Computed values

[r2SCAN] RuAl [Pm-3m, #221], [100] tensile test at a constant confining pressure of 8 GPa, other stresses relaxed, stress and strain measured from the hydrostatically compressed state: frequency of the softest non-translational phonon mode in a small supercell under 15% tensile strain (negative values denote imaginary modes) = 2.33 THz